1. Co8Nb3Ta in No. 160, iron-for-cobalt substitution (site 1 of 4), 12.5% Fe substitution: PBE+rVV10L density of states within about 0.4 eV of the Fermi energy 1.463 states/eV per atom, spin polarisation in the vicinity of the Fermi level -5.93 %, total spin moment per cell 2.206 μB, maximum atom-resolved spin moment 1.228 μB